Simulation summary

formula; symmetry; case; functional; remark; result
rhombohedral Mg4Pt2PdAg; #166; -; EAM (force field); -; "second-order elastic constant C11 190.9 GPa; second-order elastic constant C12 87.91 GPa; second-order elastic constant C13 59.13 GPa; second-order elastic constant C33 214.6 GPa; second-order elastic constant C44 24.19 GPa"
triclinic Ba2PbCaSe3S; #1; -; r2SCAN; -; hole effective mass (harmonic mean over directions) 0.622 m0
filled skutterudite BaOs4Sb12; -; neutral Sb vacancy, 34 atoms/cell; SCAN+rVV10; -; near-Fermi-level density of states (DOS, window half-width ≈ 0.4 eV) 0.509 states/eV per atom
rhombohedral Sc2VAlO6; #146; Mn atom occupying a vanadium lattice site, 1-in-4 replacement; TASK; -; "total magnetic moment per cell 10 Bohr magnetons; largest atomic spin magnetic moment 4.445 Bohr magnetons"
orthorhombic Sc3Hf4Zr4(110) slab; #71; t_film = 7.7 Å; HSE06; doubtful: it includes the strain energy of another functional's geometry; surface formation energy 1.65 J m-2
BaAu2SnS4; I222; -; mBJ; -; calculated band-gap energy 1.54 eV
orthorhombic Ta4Ga2N; #55; neutral Ta vacancy (15-fold site), 28 atoms/cell; HSE06; -; near-Fermi-level density of states (DOS, window half-width ≈ 0.4 eV) 0.300 states/eV per atom
tetragonal NbV5W4; #123; -; HISS; -; near-Fermi-level density of states (DOS, window half-width ≈ 0.2 eV) 0.849 states/eV per atom
trigonal La5LuO9; #156; neutral O vacancy (site 7 of 9), 45 atoms/cell; PBEsol; -; "mean outward relaxation of the nearest neighbours around the defect 0.087 Å; largest displacement magnitude among host-lattice atoms 0.231 Å"
MgB2; -; (10-11) film, about 11 Å thick, with Au for the outermost Mg; r2SCAN; -; work function φ 4.57 eV
Cr; Pm-3n; -; r2SCAN; -; near-Fermi-level density of states (DOS, window half-width ≈ 0.4 eV) 0.706 states/eV per atom
monoclinic TiPtS2Se2; #6; neutral S vacancy (next to 1 Pt and 2 Ti), vs. pure elements, 24 atoms/cell; HSE06; doubtful: it includes the strain energy of another functional's geometry; formation enthalpy 1.14 eV
orthorhombic LaPtGe2(001) slab; #63; t_film = 8.8 Å; HSE06; -; work function φ 3.91 eV
Ti3Si5C8; R3m; -; HSE06; -; "unit-cell parameter a 3.147 Å; unit cell dimension c 63.00 Å"
monoclinic CsHgFCl2(010) slab; #11; t_film = 11.2 Å; r2SCAN; -; CBM depth below vacuum 3.45 eV
D024 ZrPd3(0001) slab; #194; t_film = 16.1 Å; PET-OMAD-S (machine-learned potential); -; surface formation energy 1.71 J m-2